Simulation summary

compound & symmetry & functional & formation energy [eV per atom] \\
\hline
C26H40P2 & P-1 & r²SCAN+rVV10 & -0.10 \\